Relaxed structures from a DFT study of interstitial H near the interface of SiO2 on the polar faces of 4H-SiC (model 3)

They can include metastable forms and reference structures, such as a clean host or a free molecule. Learned potentials proposed many of the starting structures, and made any amorphous part.

A periodic cell (C182H17O124Si238, charge -1), relaxed in HSE06:
561
Lattice="10.6704 11.089 0 -11.524 11.089 0 -0.2774 0.1456 26.3739" pbc="T T T"
C 4.141 4.498 0.593
C 3.277 7.5 0.596
C 3.687 15.562 0.623
C 2.855 18.544 0.587
C 0.034 0.056 0.72
C -0.963 3.016 0.736
C 1.162 5.22 0.749
C -5.586 9.617 0.694
C 5.51 9.659 0.681
C -3.496 11.856 0.695
C 7.601 11.881 0.672
C -6.494 12.602 0.712
C 4.595 12.614 0.733
C -4.379 14.832 0.711
C 6.703 14.84 0.708
C 1.964 2.186 0.755
C -1.798 5.963 0.795
C -4.788 6.69 0.788
C 6.318 6.712 0.768
C 0.337 8.169 0.805
C 8.484 8.941 0.811
C -2.579 8.961 0.82
C -8.687 10.404 0.817
C 2.407 10.412 0.843
C -0.392 11.138 0.768
C 1.528 13.266 0.774
C -1.395 14.091 0.752
C 0.724 16.297 0.756
C -2.235 17.054 0.81
C -0.093 19.248 0.768
Si -7.802 13.843 1.232
Si 0.732 3.499 1.346
Si -2.249 4.238 1.331
Si 2.878 5.744 1.255
Si -6.089 7.919 1.319
Si 5.02 7.949 1.293
Si 7.189 10.165 1.347
Si -6.91 10.87 1.278
Si 4.187 10.882 1.296
Si -1.757 12.344 1.29
Si 9.341 12.355 1.268
Si -4.787 13.101 1.328
Si 6.306 13.105 1.332
Si 3.282 13.829 1.267
Si -2.672 15.327 1.337
Si -5.663 16.069 1.304
Si 5.413 16.055 1.324
Si 2.435 16.811 1.273
Si 1.601 19.734 1.349
Si -1.324 20.519 1.338
Si -0.1 6.452 1.373
Si -3.07 7.192 1.359
Si 2.031 8.66 1.386
Si -0.867 9.438 1.418
Si -3.919 10.162 1.377
Si 0.295 14.578 1.355
Si -0.538 17.536 1.366
Si -3.497 18.297 1.369
Si -9.901 11.624 1.609
Si 1.195 11.628 1.638
C 0.749 3.497 3.234
C -2.242 4.233 3.223
C 2.889 5.729 3.172
C -3.081 7.207 3.241
C -6.092 7.93 3.211
C 5.011 7.941 3.196
C -3.93 10.149 3.248
C 7.166 10.16 3.231
C -6.929 10.878 3.195
C 4.165 10.883 3.209
C -1.797 12.357 3.213
C 9.304 12.362 3.194
C -4.797 13.1 3.213
C 6.3 13.104 3.215
C -7.8 13.848 3.162
C 3.292 13.843 3.187
C 0.319 14.582 3.245
C -2.668 15.319 3.231
C -5.663 16.064 3.197
C 5.428 16.059 3.211
C 2.456 16.81 3.185
C 1.611 19.748 3.243
C -1.357 20.508 3.24
C -0.096 6.455 3.256
C 2.04 8.664 3.27
C -0.92 9.42 3.294
C -0.525 17.543 3.252
C -3.513 18.288 3.251
C -9.913 11.626 3.4
C 1.186 11.626 3.427
Si 2.462 4.001 3.824
Si -3.523 5.468 3.843
Si 4.588 6.214 3.826
Si 6.725 8.429 3.846
Si -5.224 11.377 3.849
Si 5.876 11.377 3.847
Si -3.085 13.592 3.844
Si 8.014 13.592 3.837
Si -6.087 14.341 3.819
Si 5.008 14.336 3.831
Si 2.029 15.085 3.839
Si -3.948 16.557 3.846
Si 4.152 17.295 3.84
Si 0.311 1.789 3.898
Si -0.531 4.733 3.863
Si 1.614 6.94 3.869
Si -1.371 7.69 3.884
Si -4.376 8.422 3.854
Si -7.36 9.162 3.857
Si 3.745 9.164 3.864
Si -2.219 10.645 3.88
Si 8.879 10.645 3.855
Si -8.18 12.132 3.875
Si 2.916 12.13 3.897
Si -0.119 12.877 3.915
Si -0.961 15.822 3.866
Si 1.181 18.028 3.864
Si -1.803 18.782 3.869
Si 0.33 20.965 3.919
Si 0.767 9.88 3.953
C 2.464 3.999 5.728
C -3.52 5.471 5.737
C 4.588 6.215 5.725
C -4.377 8.422 5.746
C 6.721 8.426 5.74
C -5.224 11.377 5.741
C 5.875 11.378 5.741
C -3.087 13.597 5.741
C 8.012 13.597 5.734
C -6.082 14.342 5.718
C 5.015 14.34 5.727
C 2.034 15.087 5.739
C -3.947 16.559 5.74
C 4.158 17.301 5.734
C 0.322 1.785 5.778
C -0.524 4.737 5.754
C 1.613 6.948 5.762
C -1.377 7.691 5.773
C -7.36 9.17 5.752
C 3.74 9.17 5.758
C 0.761 9.897 5.824
C -2.229 10.643 5.77
C 8.871 10.643 5.752
C -8.195 12.131 5.762
C 2.902 12.13 5.779
C -0.107 12.874 5.793
C -0.951 15.827 5.758
C 1.185 18.038 5.758
C -1.803 18.784 5.762
C 0.331 20.985 5.799
Si -4.801 13.107 6.347
Si 6.299 13.106 6.347
Si -5.658 16.07 6.347
Si 0.76 3.511 6.378
Si -2.232 4.239 6.354
Si 2.89 5.719 6.371
Si -0.093 6.462 6.387
Si -3.089 7.196 6.368
Si -6.085 7.933 6.369
Si 5.016 7.933 6.368
Si 2.043 8.666 6.41
Si -0.953 9.411 6.415
Si -3.941 10.144 6.371
Si 7.159 10.145 6.364
Si -6.927 10.89 6.377
Si 4.174 10.89 6.383
Si -9.913 11.637 6.391
Si 1.184 11.639 6.408
Si -1.811 12.37 6.386
Si 9.289 12.369 6.375
Si -7.782 13.86 6.362
Si 3.314 13.86 6.372
Si 0.33 14.602 6.388
Si -2.66 15.329 6.358
Si 5.439 16.069 6.35
Si 2.459 16.808 6.375
Si -0.522 17.554 6.384
Si -3.515 18.287 6.361
Si 1.611 19.756 6.401
Si -1.38 20.501 6.402
C -2.223 4.247 8.234
C -3.082 7.201 8.249
C 9.292 12.367 8.25
C -4.802 13.106 8.229
C 6.296 13.106 8.228
C -7.789 13.86 8.243
C -2.65 15.336 8.238
C -5.661 16.073 8.232
C 5.436 16.073 8.234
C -3.507 18.291 8.245
C 0.764 3.512 8.267
C 2.885 5.723 8.261
C -0.087 6.474 8.276
C -6.087 7.933 8.256
C 5.012 7.932 8.255
C 2.037 8.673 8.297
C -0.951 9.418 8.303
C -3.939 10.138 8.256
C 7.16 10.139 8.251
C -6.934 10.89 8.258
C 4.165 10.89 8.262
C -9.917 11.641 8.287
C 1.179 11.642 8.3
C -1.806 12.368 8.259
C 3.307 13.861 8.25
C 0.336 14.602 8.275
C 2.456 16.813 8.264
C -0.515 17.565 8.274
C 1.609 19.764 8.291
C -1.376 20.508 8.294
Si -3.939 3.752 8.828
Si -4.366 14.841 8.83
Si 2.043 2.281 8.91
Si -0.948 3.002 8.866
Si 4.154 4.488 8.882
Si 1.183 5.238 8.908
Si -1.795 5.978 8.876
Si -4.788 6.712 8.863
Si 6.311 6.712 8.861
Si 3.309 7.437 8.919
Si 0.332 8.195 8.945
Si -2.653 8.914 8.919
Si -5.651 9.657 8.88
Si 5.448 9.656 8.878
Si -8.638 10.401 8.909
Si 2.46 10.401 8.915
Si -0.534 11.146 8.93
Si 10.565 11.145 8.922
Si -3.515 11.87 8.859
Si 7.585 11.869 8.854
Si -6.519 12.624 8.865
Si 4.578 12.625 8.867
Si 1.615 13.372 8.919
Si -1.376 14.092 8.874
Si 3.726 15.578 8.885
Si 0.754 16.329 8.911
Si -2.222 17.068 8.877
Si 2.88 18.528 8.918
Si -0.096 19.285 8.94
Si -3.077 20.003 8.913
C -0.946 2.994 10.743
C -3.933 3.757 10.688
C -4.778 6.717 10.737
C -3.52 11.86 10.728
C 7.579 11.86 10.723
C -6.529 12.626 10.746
C 4.567 12.627 10.746
C -4.36 14.846 10.691
C -5.204 17.807 10.736
C -0.112 0.068 10.83
C 4.145 4.492 10.773
C 1.178 5.245 10.805
C -1.776 5.986 10.758
C 3.299 7.435 10.826
C -2.642 8.906 10.829
C -5.653 9.652 10.762
C 5.444 9.652 10.76
C -8.64 10.409 10.803
C 2.455 10.409 10.806
C -0.542 11.156 10.837
C -9.478 13.38 10.817
C 1.618 13.382 10.824
C -1.375 14.084 10.75
C 3.718 15.581 10.775
C 0.75 16.336 10.808
C -2.203 17.076 10.76
C 2.873 18.525 10.825
C -3.066 19.995 10.825
C 0.337 8.212 10.863
C -0.088 19.303 10.859
Si -2.214 4.249 11.298
Si -5.222 4.988 11.293
Si -4.802 13.114 11.272
Si 6.296 13.113 11.267
Si -2.642 15.34 11.305
Si -5.649 16.078 11.295
Si 0.74 3.52 11.402
Si -3.073 7.16 11.428
Si -6.073 7.922 11.382
Si 5.025 7.921 11.381
Si -3.942 10.142 11.38
Si 7.156 10.141 11.375
Si -6.924 10.895 11.383
Si 4.172 10.895 11.382
Si -9.917 11.652 11.428
Si 1.179 11.654 11.432
Si -1.858 12.386 11.422
Si 9.241 12.385 11.416
Si 0.311 14.612 11.408
Si -3.499 18.25 11.429
Si 2.873 5.706 11.471
Si -0.085 6.481 11.46
Si -9.045 8.702 11.486
Si 2.051 8.701 11.488
Si -0.949 9.441 11.511
Si -7.762 13.872 11.46
Si 3.335 13.872 11.463
Si 2.446 16.796 11.47
Si -0.511 17.572 11.461
Si -1.373 20.531 11.507
C -2.186 4.263 13.118
C -5.24 4.995 13.104
C -4.808 13.096 13.079
C 6.29 13.094 13.072
C -2.613 15.356 13.125
C -5.669 16.088 13.106
C 7.142 10.119 13.245
C 0.71 3.53 13.28
C -6.065 7.889 13.252
C 5.029 7.891 13.25
C -3.955 10.119 13.253
C -6.902 10.893 13.265
C 4.191 10.895 13.261
C -9.916 11.689 13.308
C 1.177 11.692 13.311
C -1.915 12.402 13.343
C 9.185 12.401 13.338
C 0.28 14.624 13.285
C 2.864 5.688 13.426
C -0.06 6.497 13.379
C -3.069 7.112 13.35
C -9.01 8.734 13.419
C 2.082 8.736 13.42
C -7.726 13.881 13.434
C 3.369 13.881 13.441
C 2.441 16.776 13.427
C -0.484 17.591 13.38
C -3.495 18.204 13.351
C -0.945 9.471 13.468
C -1.367 20.562 13.465
Si 0.24 1.807 13.827
Si -2.815 2.664 13.838
Si -4.352 8.361 13.828
Si 6.741 8.362 13.828
Si -5.196 11.435 13.766
Si 5.899 11.432 13.754
Si -0.191 12.901 13.831
Si -3.243 13.757 13.847
Si -0.584 4.77 13.885
Si -3.56 5.271 13.861
Si 4.634 6.15 13.856
Si -8.161 12.124 13.903
Si 2.932 12.123 13.907
Si -5.874 14.402 13.872
Si 5.224 14.398 13.869
Si -1.013 15.867 13.895
Si -3.989 16.363 13.866
Si 4.21 17.236 13.85
Si 2.391 3.924 14.026
Si 1.652 7.011 14.034
Si -1.383 7.693 14.004
Si -7.234 9.171 13.953
Si 3.86 9.174 13.951
Si -2.321 10.675 13.992
Si 8.778 10.673 13.982
Si 1.961 15.015 14.031
Si 1.23 18.1 14.034
Si -1.809 18.785 14.004
Si -10.286 10.005 14.056
Si 0.803 10.008 14.055
C -3.933 3.737 15.08
C -4.364 14.83 15.085
O 0.092 1.881 15.437
O 6.714 8.269 15.448
O -5.064 11.665 15.379
O 6.027 11.663 15.364
O -0.35 12.987 15.439
O -0.897 4.834 15.516
O -6.229 5.944 15.457
O 4.853 5.95 15.458
H -1.406 7.663 15.485
O -4.375 8.263 15.451
O -8.099 11.941 15.523
O 2.983 11.939 15.527
O -1.322 15.953 15.523
H -1.83 18.762 15.485
O -6.849 9.152 15.58
O 4.241 9.166 15.573
O -2.638 10.702 15.624
O 8.459 10.695 15.613
O 2.054 3.64 15.653
O 1.769 7.224 15.667
O -10.076 10.257 15.697
O 0.99 10.27 15.695
O 1.617 14.742 15.659
O 1.371 18.308 15.666
H -3.928 3.729 16.164
H -4.372 14.83 16.17
Si 7.111 11.118 16.432
Si 1.022 2.655 16.5
Si -5.526 8.754 16.476
Si 5.558 8.754 16.474
Si -3.98 11.13 16.454
Si 0.569 13.769 16.507
Si -9.118 11.266 16.58
Si 1.946 11.279 16.579
Si -0.573 4.885 17.101
Si -6.361 6.051 17.055
Si 4.722 6.051 17.065
Si -1.012 16.015 17.117
Si 1.869 6.775 17.224
Si 1.461 17.867 17.225
O -4.786 9.962 17.26
O 6.305 9.966 17.25
O -9.818 12.542 17.314
O 1.261 12.564 17.312
O 7.48 12.315 17.431
O 0.023 3.436 17.5
O 0.592 5.886 17.472
O 3.179 5.894 17.465
O -5.852 7.535 17.482
O 5.208 7.546 17.469
O -3.608 12.306 17.472
O -0.435 14.548 17.5
O 0.198 16.97 17.477
O 2.778 16.985 17.479
O 2.672 10.544 17.797
O -8.365 10.551 17.799
O -6.013 15.938 17.75
O 5.113 15.946 17.765
O -1.746 5.454 18.064
O -2.171 16.638 18.052
O 1.815 7.854 18.425
O 1.426 18.96 18.413
Si 7.191 12.748 18.94
Si -3.915 12.82 18.958
O -4.456 14.328 18.984
O 6.658 14.276 19.013
Si 5.329 15.187 19.176
Si -5.741 15.305 19.228
Si 2.544 10.546 19.413
Si -8.494 10.578 19.416
O -0.983 18.777 19.42
Si -1.474 6.242 19.483
O -0.577 7.605 19.451
Si -1.924 17.428 19.489
O 6.087 11.785 19.633
O -6.988 14.323 19.642
O 4.072 14.251 19.573
Si 0.908 8.219 19.73
O -4.987 11.832 19.685
Si 0.509 19.335 19.714
O 1.121 9.836 19.823
O -9.905 9.858 19.832
O 8.582 12.594 19.754
O -2.524 12.742 19.79
O 3.787 9.645 19.901
O -7.241 9.668 19.913
O -2.932 6.699 19.978
O -8.435 12.086 20.019
O 2.604 12.055 20.025
O -3.345 17.845 20.036
O -5.115 5.232 20.302
O -5.5 16.457 20.264
O 5.651 7.745 20.409
O -1.108 16.348 20.407
O -0.755 5.156 20.462
O -5.219 7.894 20.485
Si -7.65 13.33 20.73
Si 3.429 13.274 20.71
Si -4.335 6.572 20.753
Si 4.75 8.919 20.992
Si -6.298 8.978 21.026
Si -4.682 17.781 21.006
O 1.347 7.644 21.189
Si 5.841 11.686 21.243
O 0.979 18.737 21.16
Si -5.241 11.743 21.292
Si 8.661 12.603 21.364
Si -2.477 12.852 21.394
O 4.594 12.629 21.623
O -5.478 10.197 21.726
O 5.57 10.165 21.677
O -6.519 12.644 21.674
O -8.611 14.197 21.701
O 2.551 14.17 21.712
O -1.387 2.918 21.803
O -2.081 14.335 21.838
Si -1.126 15.637 21.85
Si -0.724 4.375 21.877
O 7.154 12.349 21.931
O -7.255 8.168 22.037
O 9.548 11.411 21.981
O -1.425 11.808 22.033
O -3.932 12.402 21.981
O 2.832 5.77 22.121
O 7.317 8.028 22.07
O 3.756 8.261 22.09
O 2.422 16.803 22.079
O -3.999 6.399 22.328
Si 2.469 7.339 22.32
O -4.328 16.708 22.294
Si 2.086 18.376 22.282
O 0.329 15.217 22.377
O 0.741 4.252 22.518
Si 2.354 4.309 22.617
Si 1.912 15.353 22.59
O -1.637 5.21 22.892
O -1.724 16.662 22.933
O -2.389 9.715 23.299
Si -2.91 5.985 23.433
Si 9.505 10.844 23.488
Si -1.634 11.137 23.475
Si -3.247 16.761 23.46
Si -3.77 19.463 23.538
O -2.429 20.392 23.535
O 2.009 7.646 23.888
O 1.651 18.645 23.858
O -2.302 7.298 24.14
O -0.165 11.075 24.145
O -11.223 11.151 24.097
O 2.843 4.183 24.176
O 2.29 15.258 24.181
O -3.323 18.123 24.331
Si -2.98 8.715 24.42
O 6.61 8.973 24.525
O 8.462 11.593 24.458
O -2.532 12.02 24.487
O -3.587 5.144 24.61
O -4.572 8.493 24.6
O -6.086 15.456 24.623
O -3.438 15.595 24.561
O -7.069 9.017 24.697
O 4 9.14 24.701
O -5.052 10.952 24.662
O 5.756 11.331 24.749
O 7.01 13.629 24.679
O 4.812 15.003 24.68
O 4.077 6.465 24.77
O -4.701 13.376 24.758
O 3.702 17.407 24.778
Si 3.994 4.88 25.098
Si -7.879 7.65 25.052
Si 3.174 7.783 25.06
Si 3.495 15.826 25.12
Si -5.654 9.566 25.224
Si 5.39 9.796 25.19
Si -3.974 12.036 25.219
Si 7.131 12.106 25.189
Si -4.714 14.896 25.235
Si 6.328 14.967 25.237
Si -10.687 11.528 25.553
Si 0.389 11.491 25.589
O 1.374 2.003 25.725
O 0.943 13.055 25.748
O -2.499 9.369 25.812
O -9.347 10.584 25.782
O 1.732 10.55 25.809
H -1.209 3.195 26.013
H 0.824 5.356 26.025
H 6.097 6.874 26.047
H -6.749 12.735 25.989
H 4.32 12.745 26.01
H -1.643 14.271 26.029
H 0.392 16.428 26.032
H -0.369 19.374 26.044
H -2.046 6.129 26.079
H -5.042 6.825 26.07
H 0.062 8.33 26.083
H 8.22 9.068 26.094
H -2.51 17.242 26.093
